We ran r²SCAN ΔSCF on r²SCAN+rVV10 geometries on a C atom (in C4H11N2, which has no bond to the surface; bonded to 2 N and C) of reacted N,N'-dimethylacetamidine (turned into C4H11N2 (with H from the slab, with no bond to the surface)) on α-cristobalite SiO2(101) with 4.9 single silanols per nm² (coverage 0.61 per nm²) (remark: not checked against measurements; other products may be lower; less sure, as electrons probably drifted into a level that the hole pulls down) and found that its core-level C 1s binding-energy shift (relative to C bonded to 2 N and C in gaseous HMe-amd) is 1.75 eV and its final-state (screening) part of the C 1s shift (relative to C bonded to 2 N and C in gaseous HMe-amd) is -0.77 eV.